| crystal | space group | theory | remark | calculated band gap [eV] |
|---|---|---|---|---|
| Rb₈HBr₃Cl₄ | No. 166 | HSE06 | - | 4.25 |
| Tl₃NdBi₂S₆ | No. 12 | r²SCAN+rVV10 | 4f levels left out | 1.23 |
| LiAlTe₂ | No. 122 | HSE06 | - | 3.08 |
| K₃CuMg₂F₉ | No. 12 | HSE06 | - | 4.48 |
| AgInGa₂Br₈ | No. 147 | HSE06 | - | 3.79 |
| Cu₉SbAs₂S₁₂ | No. 121 | HSE06 | - | 0.63 |
| ScNb₂B₄ | No. 71 | r²SCAN | - | 0.00 |
| Tl₃La₂HoTe₆ | No. 12 | HSE06 | 4f levels left out | 1.19 |